Computed values

When Ni3N (space group P6322) is calculated with optB88-vdW, the electronic density of states near the Fermi level (within about 0.2 eV) is 0.604 states/eV per atom.

We ran DFT-PBEsol on Al₅N₄As (space group R3̄m, rhombohedral) and found that its formation energy from the elements is -0.91 eV/atom.